Within HSE06 ΔSCF on r2SCAN+rVV10 geometries, a surface N atom (bonded to 3 Ga, and to O of the adsorbate; 0.1 Å below the adsorbate-free surface's top heavy atom) beside intact adsorbed O3 on bare GaN (10-10) substrate (surface coverage 1.01 nm⁻²) (remark: its lab check passed, but had no case like this; at best metastable, as a reacted form is lower) is found to have a N 1s binding energy (referenced to the vacuum level of the adsorbate-free surface, calibrated to one measured line) of 403.54 eV and a N 1s relative binding energy (substrate line set to zero) of 1.76 eV.
An N atom (bonded to 3 C and Al) of intact adsorbed AlH3(NMe3) on Mo(110) (clean surface) (surface coverage 0.89 nm⁻²) was studied in RPBE ΔSCF on r2SCAN+rVV10 geometries (remark: its lab check passed, but had no case like this; at best metastable, as a reacted form is lower; the hole is probably overscreened in this small cell), where its E_B(N 1s) (E_F = 0, calibrated to one experimental line) equals 402.12 eV.
An N atom (in a molecule with no bond to the surface; bonded to N and C; accepting an H bond from O) of intact adsorbed benzotriazole on Si(100)-(2×1), with one OH and one H on each dimer, and every OH on the same side of the row (coverage 0.85 per nm²) was studied in HSE06 ΔSCF on r2SCAN+rVV10 geometries (remark: its lab check passed, but had no case like this; the surface is metastable, as it has a lower form; less sure, as electrons probably drifted into a level that the hole pulls down), where its N 1s binding energy (referenced to the vacuum level of the adsorbate-free surface, calibrated to one measured line) equals 405.02 eV.
Within r2SCAN ΔSCF on r2SCAN+rVV10 geometries, an N atom (bonded to 2 C and Hf; one of 2 alike) of intact adsorbed HfCp(NMe2)3 on bare InP (110) substrate (surface coverage 0.68 nm⁻²) (remark: its lab check passed, but had no case like this) is found to have a N 1s binding energy (referenced to the vacuum level of the adsorbate-free surface, calibrated to one measured line) of 403.31 eV.